Computed values

At the an optimally tuned hybrid (PBE-based) level, CaBe2N2 (space group I4/mcm) shows a calculated E_g^dir − E_g (optimally tuned hybrid) of 0.11 eV, a short-range HFX fraction α_SR (tuned) of 24.4 % and a spread of the WF selected for tuning of 1.66 Å².
At the r2SCAN level, β-Zr (space group Im-3m) shows a heat of formation of 0.13 eV atom⁻¹.
At the DD-r2SCANH with spin-orbit coupling level, Y(OH)F2·H2O (space group Pbcm) shows a calculated bandgap energy of 10.19 eV.
Experimentally, U3As4 (I-43d) has an ordered moment of 1.82 μB (Th3P4 type, for U, net moment along [111]) and a saturation moment per atom of 0.784 μB (Th3P4 type). At the PBE level, Th3P4-type U3As4 shows a highest magnetic moment on any atom of 1.81 μB, a volume magnetization μ_0M of 0.46 T, a magnitude of the spin polarisation P at the Fermi energy of 99 % and an E(lowest non-FM order) − E(FM) of 95 meV per magnetic atom.
According to r2SCAN, Ir2EuP2 (space group P4/nmm) has a bulk modulus K of 178 GPa.
According to r2SCAN+rVV10, Rb2SiI6 (space group Fm-3m) has a ρ of 4.54 g cm⁻³, a formation energy ΔE_cp relative to the most competing phases of 79 meV per atom and a cohesive energy (E_coh) of 2.59 eV atom⁻¹.
At the r2SCAN level, NbLuO4 (space group I41/amd) shows a heat of formation of -3.29 eV atom⁻¹.
At the PBEsol level, Na2LiAlH6 (space group Fm-3m) shows a heat of formation of -0.25 eV atom⁻¹.
According to r2SCAN, LiSrAs (space group P63/mmc) has a modulus of elasticity in shear of 36 GPa and a Young's modulus of elasticity of 85 GPa.
At the r2SCAN+rVV10 level, Ba2OTe (space group P4/nmm) shows a ρ of 5.48 g cm⁻³, a formation energy ΔE_cp relative to the most competing phases of -47 meV per atom and a cohesive energy (E_coh) of 4.97 eV atom⁻¹.
According to r2SCAN+U, ZnCr2O4 (space group Fd-3m) has a net magnetic moment μ of 0.00 μB/atom.
According to r2SCAN, NpCuBaS3 (space group Cmcm) has a heat of formation of -1.86 eV atom⁻¹.
At the HSE06 level, ZnNa2S2 (space group P-4m2) shows a volume per atom of 19.6 Å3/atom.
According to r2SCAN, YbEuLi2H6 (space group P4/mmm) has a calculated bandgap energy of 0.00 eV.
At the r2SCAN level, InAg2Mg (space group Fm-3m) shows a ρ of 7.87 g cm⁻³, a formation energy ΔE_cp relative to the most competing phases of -11 meV per atom, a cohesive energy (E_coh) of 2.62 eV atom⁻¹ and a N(E_F) of 0.20 per eV per atom.
According to PBE, K3OCl (space group Pnma) has a ρ of 2.01 g cm⁻³, a formation energy ΔE_cp relative to the most competing phases of -2 meV per atom and a cohesive energy (E_coh) of 2.84 eV atom⁻¹.